{"compound": "an O vacancy with added F near the interface of HfO2 on Si(001)", "system": "0.3 Å into the amorphous HfO2 from interface 1, the upper (001) face of Si against HfO2", "method": "DFT-HSE06", "remark": "one site in one model; this method missed its lab check", "isotropic 29Si hyperfine parameter at the most spin-polarized atom in charge state 0 [MHz]": -210.5}